{"formula": "Ba2Pd6AgSb", "sg": "C2/m", "xc": "r2SCAN", "avg. Bader vol. (Ba) [Å3]": 27.1, "avg. Bader vol. (Pd) [Å3]": 22.2, "avg. Bader vol. (Ag) [Å3]": 22.4, "avg. Bader vol. (Sb) [Å3]": 23.6}